Crystal  Case  Functional  Remark  Formation energy with Fermi level in mid gap [eV]  Most stable charge with Fermi level in mid gap [e]
α-Bi2Te3  Ge dopant on a Te site (Ge_Te), 6c lattice site, coordination shell of 3 bismuth and 2 tellurium atoms, mean distance 3.36 Å, atoms exchanged with pure elemental reservoirs  rev-vdW-DF2 with HSE06 band edges  not checked against measurements  1.52  -2